Computed values

With r²SCAN on HSE06 geometries, we obtain for platinum substituting for aluminum (Pt_Al) in 2H-aluminum nitride (charge +2, spin 1/2, about Cs symmetry, nucleus: N with 3 Al at 1.94 to 1.95 Å and 1 Pt at 1.97 Å, 1.97 Å from the atom with the most spin) a quadrupole coupling eQVzz/h of ¹⁴N of 5.38 MHz and a net spin on the atom (in its Voronoi cell) of 0.083 electrons.